{"formula": "Ge3Te2Cl6", "sg": "P-3", "case": "wavelength: 555, thickness: 200", "xc": "PBEsol", "CIE b*": 16, "CIE 1976 a,b chroma": 17, "total solar absorptance of a smooth, flat surface [%]": 71, "T_vis (daylight, 200 nm thick film) [%]": 4, "hyperbolic bandwidth [eV]": 0.10, "ΔR between polarizations at 555 nm [points]": 6}
{"formula": "Y2Hg9Ge4F24", "sg": "P-1, #2", "xc": "r²SCAN+D4", "CIE b*": 10, "minimum ħω_p over polarizations [eV]": 0.00, "plasma frequency anisotropy ω_p,mid/ω_p,max along the principal axes": 1, "total solar absorptance of a smooth, flat surface [%]": 48, "−ε_1/ε_2 at 633 nm": 1.00, "optical reflectance for 633 nm light [%]": 49}
{"formula": "Mo8O15N", "sg": "P1, #1", "case": "wavelength: 555, thickness: 200", "xc": "r²SCAN", "CIE b*": -1, "CIE 1976 a,b chroma": 9, "total solar absorptance of a smooth, flat surface [%]": 61, "T_vis (daylight, 200 nm thick film) [%]": 2, "hyperbolic bandwidth [eV]": 0.00, "ΔR between polarizations at 555 nm [points]": 9}
{"formula": "Mo4O7F", "sg": "P1", "case": "wavelength: 555, thickness: 200", "xc": "r²SCAN", "CIE b*": 25, "CIE 1976 a,b chroma": 27, "total solar absorptance of a smooth, flat surface [%]": 59, "T_vis (daylight, 200 nm thick film) [%]": 0.00, "hyperbolic bandwidth [eV]": 0.00, "ΔR between polarizations at 555 nm [points]": 7}